DFT results

According to r2SCAN, rhombohedral GeSb2Se2Te2 (R-3m) (-3% biaxial strain in the (0001) plane) has an atomic volume of 26.6 Å3/atom. At the PBEsol level, monoclinic MgBiSbSe4 (C2/m) (+1% uniaxial strain along [100]) (remark: doubtful: the differences between the cells may be largely numerical noise or rounding) shows a hole conductivity effective mass (directional harmonic mean) of 0.990 m0. According to rSCAN, hexagonal NbP (niobium phosphide) (P-6m2) has a mean magnitude of the group velocity on the Fermi surface of 3.547 10⁵ m/s. According to PBE, In2GaAlO6 (P-6m2) (at 6 GPa) (remark: without LO-TO splitting) has an ω_max(Γ) of 731 cm-1.